Computed values

baddeleyite-type HfO2, yttrium–aluminum defect pair (Y_{Hf}–Al_{Hf}), charge -1, spin 1/2, about C1 symmetry, nucleus: O with 3 Hf at 2.04 to 2.13 Å, 4.9 Å from the atom with the most spin; PBEsol on HSE06 geometries (remark: this charge is never the stable one); isotropic ¹⁷O hyperfine constant A_iso -2.31 MHz; A_dip(¹⁷O) (A∥ = A_iso + 2A_dip) -3.63 MHz; Voronoi spin population of the atom 0.022 electrons
θ-Al2O3, hydrogen–hafnium defect pair (H_{i}–Hf_{Al}), charge -1, spin 1/2, on the Al site with 6 O at a mean 1.93 Å, about Cs symmetry, nucleus: O with 3 Al at 1.79 Å, 3.27 Å from the atom with the most spin; r2SCAN on HSE06 geometries (remark: in a test radical the isotropic part was over 25% off the all-electron value); isotropic ¹⁷O hyperfine constant A_iso -10.7 MHz; A_dip(¹⁷O) (A∥ = A_iso + 2A_dip) -1.84 MHz
monoclinic ZrO2 (space group #14), niobium–lanthanum defect pair (Nb_{Zr}–La_{Zr}), charge -1, spin 1/2, about C1 symmetry, nucleus: O with 1 Nb at 1.98 Å, 1 Zr at 2.01 Å and 1 La at 2.27 Å, 1.98 Å from the atom with the most spin; r2SCAN on HSE06 geometries (remark: in a test radical the isotropic part was over 25% off the all-electron value); isotropic ¹⁷O hyperfine constant A_iso 1.08 MHz; A_dip(¹⁷O) (A∥ = A_iso + 2A_dip) -1.67 MHz